We ran r2SCAN meta-GGA on Zr2NiPdCu2Al2 [P-4m2] and found that its field gradient Vzz (Zr) is -0.68 ×10²¹ V/m², its field gradient's asymmetry (Zr) is 0.12, its quadrupole coupling size (Zr) is 2.90 MHz, its highest NQR line (Zr) is 0.867 MHz, its field gradient Vzz (Al) is 0.11 ×10²¹ V/m² and its field gradient's asymmetry (Al) is 0.02.
We ran r²SCAN+rVV10 on Al2Se2S [C2/m, #12] and found that its field gradient Vzz (S) is 3.31 ×10²¹ V/m², its field gradient's asymmetry (S) is 0.91, its quadrupole coupling size (S) is 5.56 MHz and its highest NQR line (S) is 3.14 MHz.